AlN (aluminum nitride), complex formed by substitutional Mg on the Al site and substitutional Mg on the Al site, charge -1, spin 1/2, about Cs symmetry, nucleus: Mg with 4 N at 1.99 to 2.14 Å, part of the defect, 2.14 Å from the atom with the most spin | HSE06 hybrid DFT (remark: the isotropic part lacks core polarization) | smallest-magnitude principal value of the ²⁵Mg hyperfine tensor 1.41 MHz | magnesium-25 hyperfine interaction along the principal axis of second-strongest coupling 6.73 MHz | ²⁵Mg principal hyperfine coupling constant of largest magnitude 6.78 MHz
cubic diamond (carbon), complex formed by substitutional Mg and substitutional S, charge -1, spin 1/2, about Cs symmetry, nucleus: Mg with 9 C at 1.80 to 2.34 Å and 1 S at 2.12 Å, part of the defect, 2.12 Å from the atom with the most spin | HSE06 hybrid DFT (remark: this charge is never the stable one; probably depends on the cell's size; the isotropic part lacks core polarization) | smallest-magnitude principal value of the ²⁵Mg hyperfine tensor 0.14 MHz | magnesium-25 hyperfine interaction along the principal axis of second-strongest coupling 0.38 MHz | ²⁵Mg principal hyperfine coupling constant of largest magnitude 0.56 MHz
MgO (magnesium oxide), complex formed by substitutional B on the Mg site and substitutional Ti on the Mg site, charge +2, spin 1/2, about C1 symmetry, nucleus: Mg with 6 O at 2.07 to 2.24 Å, 2.94 Å from the atom with the most spin | HSE06 hybrid DFT (remark: the isotropic part lacks core polarization) | smallest-magnitude principal value of the ²⁵Mg hyperfine tensor -0.39 MHz | magnesium-25 hyperfine interaction along the principal axis of second-strongest coupling -0.40 MHz | ²⁵Mg principal hyperfine coupling constant of largest magnitude -0.91 MHz